Computed values

According to r2SCAN+rVV10, PbLu4Se3 [Pm-3m] has a calculated Eg of 0.00 eV. At the HSE06 level, Ag2CuSbS4 [I-42m] shows a calculated Eg of 0.69 eV.